DFT results

PBEsol gives V2Pt3Zn in P4/mmm an enthalpy of formation of -0.59 eV per atom.

PET-OMat-S (machine-learned potential) predicts that PtIr₂NiGe₄ in Pm has an enthalpy of formation of -0.36 eV per atom.